[HSE06-D3(BJ)//r2SCAN+rVV10 with a ωB97M-V cluster correction] SiO2(101) (α-cristobalite, 4.9 single silanols/nm²), reaction O-BH2* + NH3 → O-BH(NH2)* + H2 (co-reactant's ligand exchange; following O-H* + BH3 → O-BH2* + H2; the grafted B is bonded to one O of the surface), lateral cell size 1.63 nm² (remark: not checked against measurements): adsorption energy E_ads of the reactant (negative = exothermic) = -1.30 eV, reaction energy from separated reactants to separated products = -1.29 eV, reaction energy ΔE_r before product desorption, referenced to the separated reactants = -1.33 eV, E_des of the gas-phase product = 0.04 eV
[RPBE//r2SCAN+rVV10] hydroxylated monoclinic-phase ZrO2(-111) slab with 2.3 on-top OH, 2.3 bridging OH and 2.3 H2O per nm², reaction O-H* + Zr(NMe2)4 → O-Zr(NMe2)3* + HNMe2 (first ligand exchange), lateral cell area of 1.33 nm² (remark: not checked against measurements; other bonds change too): E_ads before reaction (negative = bound) = 1.28 eV, reaction energy from separated reactants to separated products = 0.53 eV, energy of the adsorbed products relative to the separated reactants, before desorption = 1.26 eV
[HSE06-D3(BJ)//r2SCAN+rVV10] 4H-SiC(000-1) with hydrogen surface termination, reaction CH4(g) + H* → CH3* + H2(g) (exchange with a surface group; the two bonds swap partners) at a surface C atom, lateral cell size 0.98 nm² (remark: not checked against measurements): adsorption energy E_ads of the reactant (negative = exothermic) = -0.14 eV, reaction energy from separated reactants to separated products = 0.80 eV, reaction energy ΔE_r before product desorption, referenced to the separated reactants = 0.74 eV, E_des of the gas-phase product = 0.06 eV
[HSE06-D3(BJ)//r2SCAN+rVV10] (111)-oriented silicon in which every top surface atom carries one Br atom, etch step (*Si)3SiBr + HF(g) → (*Si)2SiBrF + *SiH (HF breaking the Si-Si back bond), 1.15 nm² slab model (remark: not checked against measurements): adsorption energy E_ads before reaction (negative = exothermic) = -0.17 eV, ΔE_rxn (separated reactants → product, best site found) = 0.78 eV
[ωB97M-V//r2SCAN+rVV10] amorphous Al2O3 with 7.2 F per nm², ligand transfer F* + SiBr4 → Br* + SiFBr3, which hands Br to a top Al atom (originally bonded to 2 O and 2 F), 1.11 nm² cell (remark: not checked against measurements; one patch of a glass that a learned potential made; the surface is metastable, as it has a lower form): E_ads before reaction (negative = bound) = -0.71 eV, reaction energy from the separated reactants to the separated products = -0.32 eV, ΔE from separated reactants to adsorbed products, prior to desorption = -0.73 eV, desorption energy of the volatile product = 0.41 eV
[r2SCAN+rVV10] Cl/Si0.5Ge0.5(100)-(2×1) at a coverage of one Cl on each dimer atom, etch step H(g) → H (on the site's neighbour Si), with the surface's Si-Si parted (the first reaction of H• near the Ge-Si back bond of (*Ge)(*Si)(*SiCl)GeCl), near the site: one Si that starts bonded to Si at 2.35, Si at 2.37, Si at 2.38 and Ge at 2.41 Å, 1.22 nm² cell (remark: not checked against measurements; one random arrangement of the alloy): adsorption energy E_ads before reaction (negative = exothermic) = -0.07 eV, energy of reaction (infinitely separated reactants to product) = -1.04 eV
[HSE06-D3(BJ)//r2SCAN+rVV10 with a ωB97M-V cluster correction] F/NH-terminated β-Si3N4(0001) (6.0 F/nm², 6.0 NH/nm²), etch step (*N)2(*NH)SiF + HCl(g) → (*N)(*NH)SiClF + *NH (HCl breaking the Si-N back bond (to *N)), 1.50 nm² slab model (remark: not checked against measurements): adsorption energy E_ads before reaction (negative = exothermic) = -0.25 eV, energy of reaction (infinitely separated reactants to product) = 1.39 eV
[ωB97M-V//r2SCAN+rVV10 with a CCSD(T) cluster correction] Ge(100) (2×1) dimer surface, one OH and one H per dimer, OH on the same-side atom of successive dimers, reaction O-H* + AlMe3 → O-AlMe2* + CH4 (first ligand exchange), lateral cell area of 1.28 nm² (remark: not checked against measurements): E_ads before reaction (negative = bound) = -1.51 eV, reaction energy from separated reactants to separated products = -2.52 eV, energy of the adsorbed products relative to the separated reactants, before desorption = -2.75 eV, desorption energy of the gas-phase product = 0.23 eV
[HSE06-D3(BJ)//r2SCAN+rVV10] amorphous InGaZnO4 with 6.9 OH per nm², reaction O-H* + GaEt3 → O-GaEt2* + C2H6 (first ligand exchange), 1.16 nm² cell (remark: not checked against measurements; one patch of a glass that a learned potential made): adsorption energy E_ads of the reactant (negative = exothermic) = -1.55 eV, reaction energy from separated reactants to separated products = -2.27 eV, net energy change from isolated reactants to isolated products at the most favorable site examined = -2.32 eV, reaction energy ΔE_r before product desorption, referenced to the separated reactants = -2.61 eV, E_des of the gas-phase product = 0.34 eV
[ωB97M-V//r2SCAN+rVV10] hydroxylated beta-Ga2O3 (010) surface with 5.8 terminal and 5.8 bridging OH groups per square nanometre, reaction OH* + AcOH → OAc* + H2O (surface group's replacement), lateral cell area of 1.37 nm² (remark: not checked against measurements): E_ads before reaction (negative = bound) = -1.28 eV, reaction energy from separated reactants to separated products = -0.68 eV, energy of the adsorbed products relative to the separated reactants, before desorption = -1.28 eV, desorption energy of the gas-phase product = 0.60 eV
[ωB97M-V//r2SCAN+rVV10] otherwise unpassivated GaN(11-20) surface, reaction NH3(g) + C2H5* → NH2* + C2H6(g) (exchange with a surface group; the molecule's H atom bonds to the surface group's C atom, and the rest of the molecule stays on the surface) at a surface Ga atom, H adsorbed on a neighbouring N atom, 1.14 nm² slab cell (remark: not checked against measurements): E_ads before reaction (negative = bound) = -1.89 eV, reaction energy from separated reactants to separated products = 0.31 eV, reaction energy for the lowest-energy site found, between separated reactants and separated products = -0.55 eV, energy of the adsorbed products relative to the separated reactants, before desorption = -0.14 eV
[r2SCAN+rVV10] LaF3 (0001), ligand transfer F* + SiCl3(CH3) → Cl* + SiFCl2(CH3), which hands Cl to a top La atom (originally bonded to 9 F), A = 1.33 nm² per surface cell (remark: not checked against measurements; other bonds change too): E_ads before reaction (negative = bound) = -0.64 eV, reaction energy from the separated reactants to the separated products = -0.62 eV, ΔE from separated reactants to adsorbed products, prior to desorption = -1.33 eV, desorption energy of the volatile product = 0.71 eV